DFT results

Compound; Space group; Case; Functional; Density of states within about 0.4 eV of the Fermi energy [states/eV per atom]
Ca3Ag8Ga; Cm; neutral Ag vacancy (site 2 of 4), 36-atom cell; OFR2; 0.418
Ca₃N; P6₃/mcm, No. 193; -; HISS; 0.375